Calculated properties

Task: estimate the ωB97X-D3(BJ) result for the reactant complex of the gas-phase ligand exchange MoCl5 + Al(N(CH3)2)3 → Mo(N(CH3)2)Cl4 + Al(N(CH3)2)2Cl (spin-1/2 state).
Answer: Al–Cl separation for the bond created by the reaction 2.69 angstrom and MBO of the Al–Cl bond that forms in the reaction 0.24